1. o-hafnium oxide in Pca2_1, orthorhombic, Sr atom occupying a Hf lattice site (Sr(Hf)), total magnetic moment 2 μB for q = +2 and 1 μB for q = +1, metastable configuration at q = +1: HISS (remark: the same atoms are lower as another defect) generalized coordinate change ΔQ, charge states +2/+1 4.15 amu^½ Å, largest atom displacement on changing charge state, +2/+1 0.16 Å
2. aluminum nitride (AlN), interstitial H paired with a Ti atom occupying an Al lattice site (H(i)–Ti(Al)), total magnetic moment 0 μB for q = +2 and 1 μB for q = +1, metastable configuration at q = +1: HISS (remark: one charge is never the lowest (negative U); the pair isn't bound at some charges) generalized coordinate change ΔQ, charge states +2/+1 1.13 amu^½ Å, largest atom displacement on changing charge state, +2/+1 0.11 Å
3. IGZO (InGaZnO4) in P2/m, monoclinic, Si atom occupying a Ga lattice site paired with a Li atom occupying a Zn lattice site (Si(Ga)–Li(Zn)), ordered-cation model, N↑ − N↓ equivalent to 1 μB at q = +1 and 0 μB at q = 0: HSE06 generalized coordinate change ΔQ, charge states +1/0 4.18 amu^½ Å, largest atom displacement on changing charge state, +1/0 0.33 Å
4. gallium arsenide (GaAs), interstitial H paired with a missing Ga atom (H(i)–v(Ga)), total magnetic moment 2 μB for q = 0 and 1 μB for q = -1: HISS (remark: the spin is unsure) generalized coordinate change ΔQ, charge states 0/-1 4.14 amu^½ Å, largest atom displacement on changing charge state, 0/-1 0.35 Å
5. gallium nitride (GaN), Zn atom occupying a Ga lattice site paired with a Fe atom occupying a Ga lattice site (Zn(Ga)–Fe(Ga)), total magnetic moment 4 μB for q = 0 and 5 μB for q = -1, metastable configuration at q = 0: HSE06 generalized coordinate change ΔQ, charge states 0/-1 1.13 amu^½ Å, largest atom displacement on changing charge state, 0/-1 0.08 Å
6. 4H-silicon carbide in P6_3mc, hexagonal, missing Si atom paired with a Mg atom occupying a Si lattice site (v(Si)–Mg(Si)), hk configuration on Si sites, total magnetic moment 2 μ_B for q = -2 and 3 μ_B for q = -3: DD-r²SCAN (remark: the same atoms are lower as another defect; the spin is unsure; may be a broken-symmetry spin state; the pair isn't bound at some charges) generalized coordinate change ΔQ, charge states -2/-3 0.68 amu^½ Å, largest atom displacement on changing charge state, -2/-3 0.07 Å
7. O vacancy near the interface of HfO2/SiO2 on Si(001) (model 2), 1.1 Å into amorphous HfO2 from interface 3 (the second SiO2/HfO2 interface), site bonded to 2 Hf + 1 Si: HSE06 (remark: one site in one model; one charge is only metastable; includes a wider rearrangement of the stack; not converged with the cell's size; a lower structure may be missing; this method missed its lab check; includes rebonding) offset ΔQ of the potential energy minima in the configuration coordinate diagram, +2/+1 18.5 amu^½ Å
8. corundum (alumina), interstitial H paired with a F atom occupying an O lattice site (H(i)–F(O)), total magnetic moment 0 μB for q = +2 and 1 μB for q = +1, metastable configuration at q = +2: r2SCAN (remark: one charge is never the lowest (negative U); the pair isn't bound at some charges) generalized coordinate change ΔQ, charge states +2/+1 2.32 amu^½ Å, largest atom displacement on changing charge state, +2/+1 0.99 Å
9. interstitial H near the Al2O3/In-terminated InAs(001) interface, 7.1 Å into the InAs from interface 1, the upper cation-terminated (001) face of InAs against Al2O3, bonded to 1 As at charge +1, bonded to 1 In at charge -1: HSE06 (remark: one site in one model; one charge is only metastable; its depth differs with its charge; this method missed its lab check; includes rebonding) offset ΔQ of the potential energy minima in the configuration coordinate diagram, +1/-1 12.4 amu^½ Å
10. β-silicon nitride in P6_3/m, hexagonal, Tc atom occupying a Si lattice site (Tc(Si)), total magnetic moment 2 μB for q = -3 and 3 μB for q = -4, metastable configuration at q = -3: r2SCAN (remark: one charge is never the lowest (negative U); an unsure charge correction) generalized coordinate change ΔQ, charge states -3/-4 4.37 amu^½ Å, largest atom displacement on changing charge state, -3/-4 0.69 Å
11. disilicon dinitride oxide (Si2N2O) in Cmc2_1, orthorhombic, Ni atom occupying a Si lattice site (Ni(Si)), total magnetic moment 4 μB for q = 0 and 3 μB for q = -1: HISS (remark: the spin is unsure) generalized coordinate change ΔQ, charge states 0/-1 1.27 amu^½ Å, largest atom displacement on changing charge state, 0/-1 0.09 Å
12. magnesium oxide (MgO), native O interstitial (O(i)), total magnetic moment 1 μB for q = -1 and 0 μB for q = -2: r2SCAN (remark: one charge is never the lowest (negative U)) generalized coordinate change ΔQ, charge states -1/-2 4.96 amu^½ Å, largest atom displacement on changing charge state, -1/-2 0.87 Å
13. bixbyite indium oxide in Ia-3, cubic, Se atom occupying an O lattice site (Se(O)), total magnetic moment 1 μB for q = +3 and 0 μB for q = +2, metastable configuration at q = +2: HSE06 (remark: it has rearranged away from the named sites; one charge is never the lowest (negative U)) generalized coordinate change ΔQ, charge states +3/+2 5.75 amu^½ Å, largest atom displacement on changing charge state, +3/+2 0.38 Å
14. diamond cubic Si in Fd-3m, C on Si's site next to interstitial Na, net spin 0 μB at charge +1 and 1 μB at charge 0: HSE06 (remark: one charge is never the lowest (negative U); the pair isn't bound at some charges) generalized coordinate change ΔQ, charge states +1/0 10.07 amu^½ Å, largest atom displacement on changing charge state, +1/0 1.43 Å
15. V_O near the a-HfO2/1L-WSe2 interface, site in the amorphous HfO2 film, 2.5 Å off interface 1, CN = 3 (Hf): HSE06+D3(BJ) (remark: one site in one model; one charge is only metastable; the defect moves or rebonds away from this site; a lower structure may be missing; this method missed its lab check; includes rebonding) offset ΔQ of the potential energy minima in the configuration coordinate diagram, +2/0 21.0 amu^½ Å
16. anatase titanium dioxide, Mg atom occupying a Ti lattice site (Mg(Ti)), total magnetic moment 1 μB for q = -1 and 0 μB for q = -2: DD-r²SCAN (remark: one charge is never the lowest (negative U)) generalized coordinate change ΔQ, charge states -1/-2 2.61 amu^½ Å, largest atom displacement on changing charge state, -1/-2 0.22 Å
17. substitutional gallium (Ga_Hf) near the interface in an amorphous HfO2-on-InGaZnO4 stack, both layers amorphous, site in the amorphous HfO2 film, 0.6 Å off interface 2, CN = 8 (O): HSE06 (remark: one site in one model; involves a charge at which the stack's own anions bond to each other; this method missed its lab check; includes rebonding) offset ΔQ of the potential energy minima in the configuration coordinate diagram, +1/-1 16.2 amu^½ Å
18. α-quartz SiO2 in P3221, P on Si's site next to interstitial O, net spin 1 μB at charge 0 and 0 μB at charge -1, in a metastable form at charge -1: HISS generalized coordinate change ΔQ, charge states 0/-1 2.76 amu^½ Å, largest atom displacement on changing charge state, 0/-1 0.36 Å
19. bixbyite yttrium oxide, Hf atom occupying an Y lattice site (Hf(Y)), at the Y site with 6 O neighbors (average distance 2.28 Å), spin moment 1 μB in the 0 charge state and 0 μB in the -1 charge state, with the 0 charge state in a metastable structure: DD-r²SCAN generalized coordinate change ΔQ, charge states 0/-1 4.63 amu^½ Å, largest atom displacement on changing charge state, 0/-1 0.36 Å
20. V_O near the a-HfO2/1L-WS2 interface, site in the amorphous HfO2 film, 5.2 Å off interface 1, CN = 4 (Hf): HSE06+D3(BJ) (remark: one site in one model; one charge is only metastable; includes a wider rearrangement of the stack; not converged with the cell's size; a lower structure may be missing; this method missed its lab check; includes rebonding) offset ΔQ of the potential energy minima in the configuration coordinate diagram, +2/+1 33.9 amu^½ Å
21. beta-gallium oxide in C2/m, monoclinic, missing Ga atom paired with a Mg atom occupying a Ga lattice site (v(Ga)–Mg(Ga)), Ga sites: CN = 4 to O, d_avg = 1.84 Å, and CN = 4 to O, d_avg = 1.84 Å, M = 2 μB (q = +2), 1 μB (q = +1): r2SCAN (remark: the same atoms are lower as another defect; one charge would lose its carrier to a band) generalized coordinate change ΔQ, charge states +2/+1 2.25 amu^½ Å, largest atom displacement on changing charge state, +2/+1 0.12 Å
22. near-interface V_In at the cation-terminated In0.5Ga0.5As(001)/Al2O3 interface, 6.4 Å into the In0.5Ga0.5As from interface 2, the lower cation-terminated (001) face of In0.5Ga0.5As against Al2O3, at a site bonded to 4 As: HSE06 (remark: one site in one model; the defect moves or rebonds away from this site; this method missed its lab check; includes rebonding) offset ΔQ of the potential energy minima in the configuration coordinate diagram, +1/-2 23.6 amu^½ Å